- hexagonal strontium nickelate [No. 194]: hybrid DFT (HSE06) calculated min. direct gap 3.19 eV
- Cs2Cu2GeO6Ti [No. 13]: hybrid DFT (HSE06) calculated min. direct gap 2.81 eV, bandgap calculated with spin–orbit coupling (SOC) 2.56 eV
- Bi2Br12CdMgZn [No. 149]: hybrid DFT (HSE06) calculated min. direct gap 3.86 eV
- NiV2O6 (nickel metavanadate) [No. 12]: r2SCAN+U calculated min. direct gap 2.81 eV
- BaGeO9Si3 [No. 188]: hybrid DFT (HSE06) calculated min. direct gap 6.22 eV
- KMgAs [P4/nmm]: HSE06+D3 calculated min. direct gap 2.35 eV, bandgap calculated with spin–orbit coupling (SOC) 2.20 eV, density 3.07 g cm⁻³, ΔE vs. competing phases -135 meV per atom
- rhombohedral lanthanum oxyfluoride: hybrid DFT (HSE06) calculated min. direct gap 5.86 eV, density 6.06 g cm⁻³, ΔE vs. competing phases -58 meV per atom [expt.: LaOF (phase not stated): density 6.02 g/cm³]
- half-Heusler AsIrTi [No. 216]: DFT (r2SCAN) calculated min. direct gap 1.13 eV